Computed values

Within derived from harmonic phonons (r2SCAN+U, with PBEsol+U's Born charges), scandium chromium oxide (ScCrO3) [Pnma, No. 62] is found to have a volumetric specific heat at 298 K from r2SCAN+U harmonic phonons of 3.04 MJ/(m³·K).
Li3V2OF7 [Cm, No. 8] was studied in derived from harmonic phonons (r2SCAN+U, with PBEsol+U's Born charges), where its volumetric specific heat at 298 K from r2SCAN+U harmonic phonons equals 2.98 MJ/(m³·K).
LaCrF6 [R-3] was studied in derived from harmonic phonons (r2SCAN+U, with PBEsol+U's Born charges), where its volumetric specific heat at 298 K from r2SCAN+U harmonic phonons equals 2.91 MJ/(m³·K).
Within derived from harmonic phonons (r2SCAN+U, with PBE+U's Born charges), zinc chromium fluoride (ZnCrF6) [R-3, No. 148] is found to have a volumetric specific heat at 298 K from r2SCAN+U harmonic phonons of 2.85 MJ/(m³·K).
Within derived from harmonic phonons (r2SCAN+U, with PBEsol+U's Born charges), Sr2Fe2F10·H2O [Cmce, No. 64] is found to have a volumetric specific heat at 298 K from r2SCAN+U harmonic phonons of 2.62 MJ/(m³·K).
calcium nickel fluoride (CaNiF6) [R-3, No. 148] was studied in r2SCAN+U, where its volumetric specific heat at 298 K from r2SCAN+U harmonic phonons equals 3.00 MJ/(m³·K).
Within derived from harmonic phonons (r2SCAN+U, with PBEsol+U's Born charges), lithium manganese fluoride (Li2MnF6) [P321, No. 150] is found to have a volumetric specific heat at 298 K from r2SCAN+U harmonic phonons of 3.21 MJ/(m³·K).
NaMnF3 [Pnma] was studied in derived from harmonic phonons (r2SCAN+U, with PBEsol+U's Born charges), where its volumetric specific heat at 298 K from r2SCAN+U harmonic phonons equals 2.93 MJ/(m³·K).
lithium nickel iron oxide (Li3Ni5FeO9) [C2/m, No. 12] was studied in r2SCAN+U, where its volumetric specific heat at 298 K from r2SCAN+U harmonic phonons equals 3.73 MJ/(m³·K).
Within derived from harmonic phonons (r2SCAN+U, with PBEsol+U's Born charges), Li6AlCrO4F4 [P2/c, No. 13] is found to have a volumetric specific heat at 298 K from r2SCAN+U harmonic phonons of 3.81 MJ/(m³·K).
Within derived from harmonic phonons (r2SCAN+U, with PBE+U's Born charges), nickel fluoride (NiF3) [R-3, No. 148] is found to have a volumetric specific heat at 298 K from r2SCAN+U harmonic phonons of 3.05 MJ/(m³·K).
Within derived from harmonic phonons (r2SCAN+U, with PBEsol+U's Born charges), Li2Ni2TiO5 [P-1] is found to have a volumetric specific heat at 298 K from r2SCAN+U harmonic phonons of 3.56 MJ/(m³·K).
lithium cobalt fluoride (Li3CoF5) [P-1, No. 2] was studied in derived from harmonic phonons (r2SCAN+U, with PBEsol+U's Born charges), where its volumetric specific heat at 298 K from r2SCAN+U harmonic phonons equals 3.49 MJ/(m³·K).
lithium nickel chromium oxide (LiNi2CrO4) [I4/mmm, No. 139] was studied in derived from harmonic phonons (r2SCAN+U, with PBEsol+U's Born charges), where its volumetric specific heat at 298 K from r2SCAN+U harmonic phonons equals 3.59 MJ/(m³·K).
Within derived from harmonic phonons (r2SCAN+U, with PBE+U's Born charges), Li3UO4 [I4/mmm] is found to have a volumetric specific heat at 298 K from r2SCAN+U harmonic phonons of 3.20 MJ/(m³·K).
Within derived from harmonic phonons (r2SCAN+U, with PBEsol+U's Born charges), CoCr2O4 spinel is found to have a volumetric specific heat at 298 K from r2SCAN+U harmonic phonons of 2.87 MJ/(m³·K).
Within derived from harmonic phonons (r2SCAN+U, with PBEsol+U's Born charges), LiCo3MoO5 [C2/c] is found to have a volumetric specific heat at 298 K from r2SCAN+U harmonic phonons of 3.44 MJ/(m³·K).